{"formula": "tetragonal In1 K1 Te2", "sg": "I4/mcm", "xc": "r2SCAN+rVV10", "formation energy [eV per atom]": -0.88}
{"formula": "orthorhombic Au1 Bi1 Na2", "sg": "Cmcm", "xc": "r2SCAN+rVV10", "volume [Å³ per atom]": 26.0}
{"formula": "orthorhombic Fe1 O8 Ta1 Ti2", "sg": "Cmmm", "xc": "r2SCAN+U", "magnetic moment [μB per atom]": 0.00}
{"formula": "orthorhombic Ca1 In4 Rh1", "sg": "Pmma", "xc": "r²SCAN", "formation energy [eV per atom]": -0.52}
{"formula": "cubic In1 N1 Ti3", "sg": "Pm-3m", "xc": "r2SCAN+rVV10", "formation energy [eV per atom]": -1.02}
{"formula": "cubic Cd1 Te2", "sg": "Pa-3", "case": "temperature: 600, carriers: holes, doping: 19", "xc": "r²SCAN", "mobility of holes at 600 K by AMSET along the second-best axis [cm²/(V s)]": 33, "share of polar phonons in the pure crystal's scattering of holes at 600 K [%]": 95, "rate at which polar phonons scatter holes in the pure crystal at 600 K [per ps]": 118.0, "mobility with 10¹⁹ holes per cm³ at 600 K by AMSET [cm²/(V s)]": 31, "conductivity with 10¹⁹ holes per cm³ at 600 K by AMSET [S/cm]": 49, "peak power factor with holes at 600 K by AMSET along the best axis [μW/(cm K²)]": 25.2}
{"formula": "ZnAlON", "sg": "Pna21", "case": "(110) surface", "xc": "r²SCAN", "ionization energy [eV]": 5.46}
{"formula": "rhombohedral Co1 Cr1 O3", "sg": "R-3", "case": "(01-15) facet", "xc": "r²SCAN", "surface energy [J/m²]": 1.93}